Na solute at the Cu(111)∥bcc-Ta(110) CSL interface, one impurity atom per 0.78 nm², near-coincidence match of 14:10 surface cells, in-plane rotation 10.2°, misfit accommodated by straining the tantalum 3.1% and -2.7% | r2SCAN (remark: this method missed its lab check; an idealized interface, with no sites tried inside the Ta; the conductor would break within itself first) | Rice-Wang change in work of separation per solute atom, solute on the Ta fracture surface (negative if embrittling) -2.47 eV | ΔW_sep (solute on the Ta fracture surface) -0.51 J/m2